DFT results

Q: What does ωB97M-V//ωB97X-D3(BJ) give for gaseous ZrH2F⁻ (triplet, anion of: fluorodihydridozirconium) (remark: the singlet is spin-contaminated, so the true gap may differ much; a ground state's spin is unsure)?
A: The electronic energy difference (singlet minus triplet) is 0.00 eV.

Q: What does r2SCAN-D4//ωB97X-D3(BJ) give for gaseous PdF2 (name: palladium difluoride) (remark: the singlet is spin-contaminated, so the true gap may differ much; a ground state's spin is unsure)?
A: The electronic energy difference (singlet minus triplet) is 0.15 eV.

Task: estimate the PBE0-D3(BJ)//ωB97X-D3(BJ) result for gaseous MoCpBr (name: bromo(cyclopentadienyl)molybdenum) (remark: the singlet is spin-contaminated, so the true gap is probably about twice this).
Answer: electronic energy difference (singlet minus triplet) 0.25 eV

Q: What does r2SCAN-D4//ωB97X-D3(BJ) give for gaseous Co(MeCp)(CO) (name: carbonyl(methylcyclopentadienyl)cobalt) (remark: the singlet is spin-contaminated, so the true gap is probably about twice this)?
A: The electronic energy difference (singlet minus triplet) is 0.45 eV.

Task: estimate the ωB97M-V//ωB97X-D3(BJ) result for gaseous GeH⁻ (triplet, anion of: germylidyne radical) (remark: the singlet is spin-contaminated, so the true gap is probably about twice this).
Answer: electronic energy difference (singlet minus triplet) 0.21 eV

Task: estimate the ωB97M-V//ωB97X-D3(BJ) result for gaseous MoOCl(NMe2) (name: chloro(dimethylamido)oxomolybdenum) (remark: the singlet is spin-contaminated, so the true gap may differ much; a ground state's spin is unsure).
Answer: electronic energy difference (singlet minus triplet) 0.04 eV

Task: estimate the B2GP-PLYP-D3(BJ)//ωB97X-D3(BJ) result for gaseous MoCpCl2⁻ (triplet, anion of: dichloro(cyclopentadienyl)molybdenum) (remark: the singlet is spin-contaminated, so the true gap may differ much).
Answer: electronic energy difference (singlet minus triplet) 0.33 eV

Task: estimate the ωB97M-V//ωB97X-D3(BJ) result for gaseous Ti(NMe2)2 (name: bis(dimethylamido)titanium) (remark: the singlet is spin-contaminated, so the true gap is probably about twice this).
Answer: electronic energy difference (singlet minus triplet) 0.26 eV

Task: estimate the r2SCAN-D4//ωB97X-D3(BJ) result for gaseous Ti(NH2)(NMe2) (name: amido(dimethylamido)titanium) (remark: the singlet is spin-contaminated, so the true gap is probably about twice this; a structure keeps a stray imaginary mode).
Answer: electronic energy difference (singlet minus triplet) 0.35 eV

Task: estimate the ωB97M-V//ωB97X-D3(BJ) result for gaseous NiO(OH)⁻ (triplet, anion of: hydroxooxonickel) (remark: the singlet is spin-contaminated, so the true gap is probably about twice this).
Answer: electronic energy difference (singlet minus triplet) 0.53 eV

Q: What does r2SCAN-D4//ωB97X-D3(BJ) give for gaseous RuOF3⁺ (triplet, cation of: trifluorooxoruthenium) (remark: the singlet is spin-contaminated, so the true gap is probably about twice this)?
A: The electronic energy difference (singlet minus triplet) is 0.27 eV.

Q: What does ωB97M-V//ωB97X-D3(BJ) give for gaseous Ni(NH2)2 (name: diamidonickel) (remark: the singlet is spin-contaminated, so the true gap may differ much)?
A: The electronic energy difference (singlet minus triplet) is 0.29 eV.

Q: What does r2SCAN-D4//ωB97X-D3(BJ) give for gaseous PdOF⁻ (triplet, anion of: fluorooxopalladium) (remark: the singlet is spin-contaminated, so the true gap is probably about twice this)?
A: The electronic energy difference (singlet minus triplet) is 0.34 eV.

Q: What does PBE0-D3(BJ)//ωB97X-D3(BJ) give for gaseous WF2(NH2)⁻ (triplet, anion of: amidodifluorotungsten) (remark: the singlet is spin-contaminated, so the true gap may differ much)?
A: The electronic energy difference (singlet minus triplet) is 0.24 eV.

Q: What does B2GP-PLYP-D3(BJ)//ωB97X-D3(BJ) give for gaseous NbBr3 (name: niobium tribromide) (remark: the singlet is spin-contaminated, so the true gap is probably about twice this)?
A: The electronic energy difference (singlet minus triplet) is 0.22 eV.

Task: estimate the ωB97M-V//ωB97X-D3(BJ) result for gaseous RuCl2Br⁺ (triplet, cation of: bromodichlororuthenium) (remark: the singlet is spin-contaminated, so the true gap is probably about twice this; a ground state's spin is unsure).
Answer: electronic energy difference (singlet minus triplet) 0.34 eV